| compound | method | remark | result |
|---|---|---|---|
| C2/m TaAs2(20-1) on Pnma Sr2Sn(001) | r2SCAN+rVV10 with HSE06 band edges | this method failed a lab check: a barrier's change between two metals on one substrate | Schottky barrier to the conduction band 0.61 eV; Schottky barrier to the valence band -0.08 eV |
| Ag (111) bonded to Nb2C (01−12) | r2SCAN+rVV10 | - | work of separation (WoS) 2.41 J/m²; work of adhesion (capped at twice the metal surface energy) 2.41 J/m²; contact angle 18 deg; interfacial separation 2.01 angstrom |
| Al3Ag/amorphous Al2O3 stack | r2SCAN with HSE06 band edges | a learned potential made the glass; doubtful | Schottky barrier to the valence band 4.586 eV |
| cubic RbCaF3 (110)/cubic BP (110) interface | r2SCAN+rVV10 with HSE06 band edges | - | band offset VBM(RbCaF3) − VBM(BP) -5.81 eV; band offset CBM(RbCaF3) − CBM(BP) 0.96 eV |